Computed values

Formula & System & Theory & Remark & Cl-Mo bond distance [angstrom] & Vertical offset Δz from the highest non-H atom of the pre-adsorption surface [angstrom] \\
\hline
Mo(110), with half a layer of O in threefold hollows (2×1) & Cl atom (bonded to Mo; one of 3 alike) of intact adsorbed MoOCl4, coverage 0.89 per nm² & r²SCAN+rVV10 & partly dissociated, with a bond stretched by over 18%; at best metastable, as a reacted form is lower & 2.26 & 3.2 \\